Computed values

Q: What does DFT-HSE06 give for GaN3Sc2 [No. 44]?
A: The calculated minimum direct band gap is 4.094 eV and the median of the optical transition energies is 7.191 eV.

Task: estimate the B3LYP result for alpha-O2Se.
Answer: calculated minimum direct band gap 5.638 eV and median of the optical transition energies 8.948 eV